WMo2ReS8 (space group P-6m2) was studied in PBE+D3(BJ), where its volume equals 17.2 Å³/atom.

ordered TlCl$_{0.5}$I$_{0.5}$ (space group #166) was studied in GGA-PBEsol (remark: without LO-TO splitting), where its highest zone-center phonon equals 113 cm-1.

GaAlO$_3$ (space group #221) was studied in MACE-MPA-0 (machine-learned potential) (remark: without LO-TO splitting), where its highest zone-center phonon equals 753 cm-1.

Within GGA-PBE, alpha-NaOH (space group Cmcm) (-1% uniaxial strain along [100]) (remark: doubtful) is found to have a hole mass (harmonic mean over directions) of 2.228 m_e.

Within GGA-PBE, LaFe$_2$CoSi$_2$ (space group #191) is found to have a formation energy of -0.40 eV/atom.

WCo$_2$Cu (space group #156) was studied in MACE-MPA-0 (machine-learned potential), where its volume equals 12.7 Å³/atom.

A 2D form of Re2S3Se was studied in WC, where its density of states within about 0.2 eV of the Fermi level equals 0.249 states/eV per atom.

ZrPtSe$_4$ (space group #164) was studied in PBE+D3(BJ) (remark: without LO-TO splitting), where its highest zone-center phonon equals 259 cm-1.

SnPN$_3$ (space group #38) was studied in PBE+D3(BJ), where its volume equals 13.8 Å³/atom.

CdSc2Te4 (space group I-4) was studied in HSEsol, where its computed band gap equals 2.23 eV.

Within GGA-PBEsol, CoNiO$_2$ (space group #123) (remark: not the ground state) is found to have a magnetic moment of 0.85 μB/atom.

Within GFN1-xTB (tight binding), SbAl$_5$PAs$_5$ (space group #8) is found to have a volume of 20.9 Å³/atom.

ordered GaTe$_{0.25}$Se$_{0.25}$S$_{0.5}$ (space group #156) (ε$_{biax}$ = -1.2% in the (0001) plane) was studied in PBE+D3(BJ), where its lowest optical phonon at the zone centre (negative if imaginary) equals 22.18 cm⁻¹.

SrCaCu2Bi4 (space group P4mm) was studied in DFT-LDA, where its formation energy equals -0.41 eV/atom.

PbSnS$_2$ (space group #26) was studied in rev-vdW-DF2, where its energy relative to the C2/m structure equals -9.37 meV/atom.

ordered Mg$_{0.5}$Zn$_{0.5}$Se (space group #160) (-1.5% [0001] uniaxial strain) was studied in GGA-PBEsol, where its energy relative to the unstrained cell equals 1.341 meV/atom and its uniaxial stress, positive in tension equals -1.141 GPa.